We ran r2SCAN+U+rVV10 on Mn7OF12 (space group P-4) and found that its angle between the nearest spins that lie on no one line is 76 °, its magnetisation with spins free to turn is 0.00 T and its net moment per magnetic atom with spins free to turn is 0.00 μB.